Simulation summary

Crystal	Case	Theory	Remark	log10 k (Eyring, per bond, k in s⁻¹, 80 °C, 1 M etchant)
aqueous Si-Si bond oxidation reaction Si(OH)₃-SiH₃ + H₂O₂ (cluster model of silicon)	1 further explicit water, etchant at 1 mol/L, multistep oxidation	PBE0-D3(BJ)/SMD//B3LYP-D4	this method missed its lab check; the change with temperature is unreliable	-4.5